Computed values

- GeSiZr (Fdd2): r2SCAN net magnetic moment 0.00 μB/atom
- Cd(OH)F (cadmium hydroxide fluoride) (R3m): r²SCAN+D4 volume 12.7 Å³/atom
- Hf4O15Pb5Zr (R3c), (10-17) facet: r2SCAN (remark: may be polar) surface energy 1.19 J/m2
- AlN8Sc7 (R-3m): r2SCAN formation energy -2.05 eV/atom